Task: estimate the DD-r2SCAN result for the H–Ti complex (Hᵢ–Ti_Hf) in polar orthorhombic HfO₂ (Pca2₁, no. 29) (in its lowest form at each charge) (remark: not checked against measurements).
Answer: V_rel (q = -2, EF = VBM) 3.3 Å^3 and Ω_rel for q = -2 with EF at the conduction-band minimum -0.4 Å^3

Task: estimate the optB88-vdW//rev-vdW-DF2 result for SiClCH₃(a) → CH₃(a) + SiCl(a), Ti₅Si₃(0001), Si/Ti termination (remark: the same calculation in rev-vdW-DF2 missed its lab check; the program warned about an electronic state).
Answer: ETS − EIS, with the adsorbed reactant as initial state 1.32 eV